Simulation summary

We ran r²SCAN shifted to the HSE06 gap on monoclinic KTlAgF$_{6}$ (space group C2, no. 5) and found that its direct-transition absorption onset at α = 1 × 10⁴ cm⁻¹ is 3.09 eV, its calculated optical absorption onset relative to E$_{g}$ is 0.05 eV, its direct-transition absorption onset at α = 10 × 10⁴ cm⁻¹ is 4.91 eV, its coefficient of direct absorption for 589 nm light is 0.00 per μm and its theoretical maximum power conversion efficiency of a 0.5 μm thick solar cell from direct absorption is 1.1 %.
When triclinic Sr$_{6}$Nb$_{2}$O$_{11}$ (space group P1, no. 1) is calculated with r²SCAN shifted to the HSE06 gap, the direct-transition absorption onset at α = 1 × 10⁴ cm⁻¹ is 5.27 eV, the calculated optical absorption onset relative to E$_{g}$ is 0.21 eV, the direct-transition absorption onset at α = 10 × 10⁴ cm⁻¹ is 5.52 eV, the coefficient of direct absorption for 589 nm light is 0.00 per μm and the theoretical maximum power conversion efficiency of a 0.5 μm thick solar cell from direct absorption is 0.0 %.
We ran r²SCAN+U+rVV10 shifted to the HSE06 gap on monoclinic Fe(BF$_{4}$)$_{2}$ (space group C2/m, no. 12) and found that its direct-transition absorption onset at α = 1 × 10⁴ cm⁻¹ is 7.36 eV, its calculated optical absorption onset relative to E$_{g}$ is 2.97 eV, its direct-transition absorption onset at α = 10 × 10⁴ cm⁻¹ is 9.47 eV, its coefficient of direct absorption for 589 nm light is 0.00 per μm and its theoretical maximum power conversion efficiency of a 0.5 μm thick solar cell from direct absorption is 0.0 %.
We ran r²SCAN+rVV10 shifted to the HSE06 gap on monoclinic RbNaScCl$_{5}$ (space group C2/c, no. 15) and found that its direct-transition absorption onset at α = 1 × 10⁴ cm⁻¹ is 5.36 eV, its calculated optical absorption onset relative to E$_{g}$ is 0.15 eV, its direct-transition absorption onset at α = 10 × 10⁴ cm⁻¹ is 5.59 eV, its coefficient of direct absorption for 589 nm light is 0.00 per μm and its theoretical maximum power conversion efficiency of a 0.5 μm thick solar cell from direct absorption is 0.0 %.
When KCaScCl6 (space group P-31c) is calculated with r²SCAN+rVV10 shifted to the HSE06 gap, the direct-transition absorption onset at α = 1 × 10⁴ cm⁻¹ is 5.85 eV, the calculated optical absorption onset relative to E$_{g}$ is 0.02 eV, the direct-transition absorption onset at α = 10 × 10⁴ cm⁻¹ is 5.86 eV, the coefficient of direct absorption for 589 nm light is 0.00 per μm and the theoretical maximum power conversion efficiency of a 0.5 μm thick solar cell from direct absorption is 0.0 %.
When SrLuSi4N7 (space group P63mc) is calculated with r²SCAN shifted to the HSE06 gap, the direct-transition absorption onset at α = 1 × 10⁴ cm⁻¹ is 4.73 eV, the calculated optical absorption onset relative to E$_{g}$ is 0.41 eV, the direct-transition absorption onset at α = 10 × 10⁴ cm⁻¹ is 5.38 eV, the coefficient of direct absorption for 589 nm light is 0.00 per μm and the theoretical maximum power conversion efficiency of a 0.5 μm thick solar cell from direct absorption is 0.0 %.
When C38H38O4 (space group P-1) is calculated with r²SCAN+rVV10 shifted to the HSE06 gap, the direct-transition absorption onset at α = 1 × 10⁴ cm⁻¹ is 4.02 eV, the calculated optical absorption onset relative to E$_{g}$ is 0.17 eV, the direct-transition absorption onset at α = 10 × 10⁴ cm⁻¹ is 4.07 eV, the coefficient of direct absorption for 589 nm light is 0.00 per μm and the theoretical maximum power conversion efficiency of a 0.5 μm thick solar cell from direct absorption is 0.0 %.
When Y2NiB4O10 (space group P21/c) is calculated with r²SCAN+U shifted to the HSE06 gap, the direct-transition absorption onset at α = 1 × 10⁴ cm⁻¹ is 5.71 eV, the calculated optical absorption onset relative to E$_{g}$ is 0.46 eV, the direct-transition absorption onset at α = 10 × 10⁴ cm⁻¹ is 6.19 eV, the coefficient of direct absorption for 589 nm light is 0.00 per μm and the theoretical maximum power conversion efficiency of a 0.5 μm thick solar cell from direct absorption is 0.0 %.
We ran r²SCAN shifted to the HSE06 gap on rhombohedral Sb$_{2}$(SO$_{4}$)$_{3}$ (space group R$\bar{3}$, no. 148) and found that its direct-transition absorption onset at α = 1 × 10⁴ cm⁻¹ is 5.84 eV, its calculated optical absorption onset relative to E$_{g}$ is 0.06 eV, its direct-transition absorption onset at α = 10 × 10⁴ cm⁻¹ is 5.99 eV, its coefficient of direct absorption for 589 nm light is 0.00 per μm and its theoretical maximum power conversion efficiency of a 0.5 μm thick solar cell from direct absorption is 0.0 %.
We ran r²SCAN shifted to the HSE06 gap on rhombohedral HgHfF$_{6}$ (space group R$\bar{3}$, no. 148) and found that its direct-transition absorption onset at α = 1 × 10⁴ cm⁻¹ is 6.26 eV, its calculated optical absorption onset relative to E$_{g}$ is 0.60 eV, its direct-transition absorption onset at α = 10 × 10⁴ cm⁻¹ is 6.66 eV, its coefficient of direct absorption for 589 nm light is 0.00 per μm and its theoretical maximum power conversion efficiency of a 0.5 μm thick solar cell from direct absorption is 0.0 %.
We ran r²SCAN+rVV10 shifted to the HSE06 gap on triclinic C$_{13}$H$_{10}$ClFO$_{3}$S$_{2}$ (space group P$\bar{1}$, no. 2) and found that its direct-transition absorption onset at α = 1 × 10⁴ cm⁻¹ is 3.47 eV, its calculated optical absorption onset relative to E$_{g}$ is 0.10 eV, its direct-transition absorption onset at α = 10 × 10⁴ cm⁻¹ is 3.65 eV, its coefficient of direct absorption for 589 nm light is 0.00 per μm and its theoretical maximum power conversion efficiency of a 0.5 μm thick solar cell from direct absorption is 1.3 %.
When MgFe2Cl8 (space group C2/m) is calculated with r²SCAN+U+rVV10 shifted to the HSE06 gap, the direct-transition absorption onset at α = 1 × 10⁴ cm⁻¹ is 3.51 eV, the calculated optical absorption onset relative to E$_{g}$ is 0.06 eV, the direct-transition absorption onset at α = 10 × 10⁴ cm⁻¹ is 3.62 eV, the coefficient of direct absorption for 589 nm light is 0.00 per μm and the theoretical maximum power conversion efficiency of a 0.5 μm thick solar cell from direct absorption is 1.2 %.
When orthorhombic Ba$_{4}$Lu$_{6}$O$_{13}$ (space group Iba2, no. 45) is calculated with r²SCAN shifted to the HSE06 gap, the direct-transition absorption onset at α = 1 × 10⁴ cm⁻¹ is 4.76 eV, the calculated optical absorption onset relative to E$_{g}$ is 0.97 eV, the direct-transition absorption onset at α = 10 × 10⁴ cm⁻¹ is 6.02 eV, the coefficient of direct absorption for 589 nm light is 0.00 per μm and the theoretical maximum power conversion efficiency of a 0.5 μm thick solar cell from direct absorption is 0.0 %.
We ran r²SCAN+rVV10 shifted to the HSE06 gap on C12H8MnN4S2 (space group C2/c) and found that its direct-transition absorption onset at α = 1 × 10⁴ cm⁻¹ is 3.22 eV, its calculated optical absorption onset relative to E$_{g}$ is 0.16 eV, its direct-transition absorption onset at α = 10 × 10⁴ cm⁻¹ is 4.60 eV, its coefficient of direct absorption for 589 nm light is 0.00 per μm and its theoretical maximum power conversion efficiency of a 0.5 μm thick solar cell from direct absorption is 2.0 %.
When monoclinic TlCaVO$_{4}$ (space group P2$_{1}$/m, no. 11) is calculated with r²SCAN+rVV10 shifted to the HSE06 gap, the direct-transition absorption onset at α = 1 × 10⁴ cm⁻¹ is 5.07 eV, the calculated optical absorption onset relative to E$_{g}$ is 0.25 eV, the direct-transition absorption onset at α = 10 × 10⁴ cm⁻¹ is 5.29 eV, the coefficient of direct absorption for 589 nm light is 0.00 per μm and the theoretical maximum power conversion efficiency of a 0.5 μm thick solar cell from direct absorption is 0.0 %.
We ran r²SCAN+rVV10 shifted to the HSE06 gap on rhombohedral CsAg$_{2}$YCl$_{6}$ (space group R3, no. 146) and found that its direct-transition absorption onset at α = 1 × 10⁴ cm⁻¹ is 4.80 eV, its calculated optical absorption onset relative to E$_{g}$ is 0.92 eV, its direct-transition absorption onset at α = 10 × 10⁴ cm⁻¹ is 4.99 eV, its coefficient of direct absorption for 589 nm light is 0.00 per μm and its theoretical maximum power conversion efficiency of a 0.5 μm thick solar cell from direct absorption is 0.0 %.